According to DFT (r2SCAN), Rb₃RhO₂ (P4₁2₁2) (remark: the magnetic order is undecided) has a total magnetic moment per atom of 0.33 μB per atom.